zircon ScVO₄, V 2p level, reference: vanadium, in space group 229 by r²SCAN → binding energy relative to the valence band maximum 514.28 eV, BE shift 2.18 eV, ΔBE (initial-state contribution) 0.18 eV, final-state relaxation component of ΔBE 2.00 eV